DFT results

[r2SCAN+U] Ba2MnTaO6 (space group I4/mmm): magnetic moment = 0.0 μ_B/atom
[HSE06] Ba3CeNi2O9 (space group P63/mmc, no. 194): magnetic moment = 0.0 μ_B/atom
[r2SCAN] LiBC (space group P-6m2, no. 187): magnetic moment = 0.0 μ_B/atom
[r2SCAN] TiCoB4 (space group Cmmm): magnetic moment = 0.0 μ_B/atom
[r2SCAN+rVV10] GeSi2Te5 (space group P-1, no. 2): magnetic moment = 0.0 μ_B/atom
[r2SCAN] Mn7Ir (space group Fm-3m, no. 225): magnetic moment = 1.2 μ_B/atom
[r2SCAN] Ni11Ir (space group P4/mmm, no. 123) (remark: the magnetic order is undecided): magnetic moment = 0.7 μ_B/atom
[r2SCAN+rVV10] CuC (space group P-3m1, no. 164) (remark: the magnetic order is undecided): magnetic moment = 0.0 μ_B/atom
[r2SCAN] CrAgAl2 (space group Fm-3m): magnetic moment = 1.0 μ_B/atom
[r2SCAN] La3AgO5 (space group Pbcm, no. 57): magnetic moment = 0.0 μ_B/atom
[r2SCAN+U] CaFe6O10 (space group P-1): magnetic moment = 0.0 μ_B/atom
[r2SCAN] Ti2CuSn (space group P4/mmm, no. 123): magnetic moment = 0.0 μ_B/atom